Formula, Symmetry, System, Method, Remark, Result
RhScLaSi₂, I4̄m2, "(100) slab, 4.2 Å film", PBEsol, -, surface energy per unit area 1.43 J m-2
Ag₂ClI, I4̄2d, -, optPBE-vdW, -, enthalpy of formation -0.52 eV atom⁻¹
YCu4Ga8, C2/m, -, optPBE-vdW, -, electronic DOS in a window of about ±0.4 eV centered on the Fermi energy 0.294 states/eV per atom
Ta₄ZrC₃, P6₃/mmc, -, r2SCAN, -, enthalpy of formation -0.60 eV atom⁻¹
mullite-type Fe₄Bi₂O₉, -, -, MS-B86bl, not the ground state; doubtful: it includes the strain energy of another functional's geometry, enthalpy of formation -1.12 eV atom⁻¹
PtCaBa, P4/nmm, "(100) slab, 9.4 Å film", optPBE-vdW, -, electronic DOS in a window of about ±0.2 eV centered on the Fermi energy 0.508 states/eV per atom
Pd₇Sc₃, C2/m, "(100) slab, 21.1 Å film", BEEF-vdW, -, electronic DOS in a window of about ±0.2 eV centered on the Fermi energy 0.362 states/eV per atom
CaTaPd6, P4/mmm, "Cu substituting for Pd (next to 4 Ca and 8 Pd), 1 in 24", r2SCAN+SOC, doubtful, electronic DOS in a window of about ±0.4 eV centered on the Fermi energy 0.195 states/eV per atom
Mo₂NbSi₆, C222, "hafnium atom occupying a molybdenum lattice site (Hf_Mo), 1 in 8", r2SCAN+rVV10+SOC, doubtful: it includes the strain energy of another functional's geometry, ΔE_sub 0.04 eV
Ga₃AlAuCu₃Zr₄, R3m, -, MACE-MPA-0 (machine-learned potential), -, volume 18.9 A^3/atom
AlGa₄PSb₄, Imm2, "neutral gallium vacancy defect (Vac_Ga) (site 1 of 4), 30-atom cell", HSE06, -, calculated largest spacing between adjacent energy levels near the Fermi level 0.553 eV; calculated gap between the highest occupied and lowest unoccupied levels 0.000 eV
Ru₃CoV₄, Im3̄m, -, HSEsol, -, electronic DOS in a window of about ±0.4 eV centered on the Fermi energy 0.534 states/eV per atom; electron spin polarization in an energy window around E_F 65.25 %; shear modulus (VRH average) 126.2 GPa; isotropic Young's modulus in the Voigt–Reuss–Hill (VRH) scheme 323.4 GPa; largest local spin magnetic moment μ_spin 1.742 Bohr magnetons; VRH Poisson's ratio 0.282
Ga₄N₃P, R3m, "(112̄0) slab, 6.7 Å film", HSE06, -, E_vac − E_VBM 5.60 eV
Ga₅Mn₂, -, "film, in (100) orientation,, about 9 Å thick, with Al for the outermost Ga", r2SCAN, -, magnetic moment per atom 0.84 μB/atom
CsHgBrI2, P21/m, "(100) surface, 7.8 Å film", HISS, -, calculated VBM–CBM gap 4.00 eV
Nb6Mo2CoNi3Cu4, Fmm2, -, HSE06, -, magnetic moment per atom 0.04 μB/atom